Simulation summary

Q: What does ωB97X-D3(BJ) give for gaseous Ti(OMe)4(OMe2)⁻ (doublet, anion of: (dimethyl ether)tetramethoxotitanium)?
A: The shortest distance from the central titanium atom to a ligand oxygen atom is 1.932 Å, the longest center-to-ligand Ti–O distance is 2.367 Å, the minimum bond angle θ(O–Ti–O) is 81 degrees and the largest O–Ti–O bond angle is 179 degrees.